Calculated properties

| formula | space group | system | functional | remark | width-normalized ballistic conductance [G₀/nm] | ballistic conductance per unit cross-sectional area [×10¹⁵ S/m²] | ballistic G/A as a fraction of the bulk value | electrical conductivity normalized to the bulk value for the same constant relaxation time |
|---|---|---|---|---|---|---|---|---|
| Mo2N | I41/amd, No. 141 | freestanding 1.12-nm-thick (101)-oriented thin film, 18 atomic planes, both surfaces ending in Mo 0.94 Å above the adjacent Mo/N plane as cut, [010] transport direction, at 300 K | PBEsol + non-self-consistent spin-orbit coupling on rescaled r2SCAN geometries | not checked against measurements | 5.98 | 0.415 | 0.441 | 0.262 |